{"formula": "Ba3PtAg", "sg": "Cmmm", "xc": "r2SCAN", "orbital-resolved DOS at E_F for Ba 5d (eV⁻¹ per Ba atom)": 0.60, "orbital-resolved DOS at E_F for Pt 5d (eV⁻¹ per Pt atom)": 0.048, "orbital-resolved DOS at E_F for Ag 4d (eV⁻¹ per Ag atom)": 0.014}
{"formula": "orthorhombic Y₄SnSe₂S", "sg": "Imma", "xc": "r2SCAN+rVV10", "orbital-resolved DOS at E_F for Y 4d (eV⁻¹ per Y atom)": 0.50, "orbital-resolved DOS at E_F for Sn 5s (eV⁻¹ per Sn atom)": 0.002, "orbital-resolved DOS at E_F for Sn 5p (eV⁻¹ per Sn atom)": 0.15, "orbital-resolved DOS at E_F for Se 4p (eV⁻¹ per Se atom)": 0.067, "orbital-resolved DOS at E_F for S 3p (eV⁻¹ per S atom)": 0.047}
{"formula": "monoclinic Tl₃NpSn₂S₆", "sg": "C2/m", "xc": "r2SCAN+rVV10", "orbital-resolved DOS at E_F for S 3p (eV⁻¹ per S atom)": 0.34}
{"formula": "cubic Ba₂InSnO₆", "sg": "Fm3̄m", "xc": "r2SCAN", "orbital-resolved DOS at E_F for Ba 5d (eV⁻¹ per Ba atom)": 0.036, "orbital-resolved DOS at E_F for In 5s (eV⁻¹ per In atom)": 0.00, "orbital-resolved DOS at E_F for In 5p (eV⁻¹ per In atom)": 0.011, "orbital-resolved DOS at E_F for Sn 5s (eV⁻¹ per Sn atom)": 0.00, "orbital-resolved DOS at E_F for Sn 5p (eV⁻¹ per Sn atom)": 0.007, "orbital-resolved DOS at E_F for O 2p (eV⁻¹ per O atom)": 0.95}